Simulation summary

| formula | space group | system | theory | result |
|---|---|---|---|---|
| Ag3Cu3P2S8 | P1 | (010) surface | r²SCAN | surface energy γ 0.2 J/m2 |
| potassium metaphosphate | Pnma | - | HSE06 | calculated bandgap 6.8 eV |
| LaAgNb2O7 | P4/mmm | - | r²SCAN | E_form -2.8 eV per atom |
| palmierite-type Ba3Nb2O8 | - | - | r²SCAN | shear modulus 28 GPa; Young's modulus 73 GPa |
| GdMo2SbO9 | C2/c | - | r²SCAN+U | volume 16 Å^3/atom |
| Li8Bi2Te | I4/mmm | - | r²SCAN | E_form -0.8 eV per atom |
| Sc2Si | Pnma | - | r²SCAN+rVV10 | density 3.22 g/cm³; E_compound − E_competing phases 60 meV/atom; crystal binding energy relative to isolated atoms 5.08 eV per atom; density of states at the Fermi energy 0.46 per eV per atom |
| Fe15Pt | Pm-3m | - | r²SCAN | E_form -0.1 eV per atom |